Calculations on ScPd5P [P4/mmm] with HSE yield a volume of 15.3 Å³ per atom.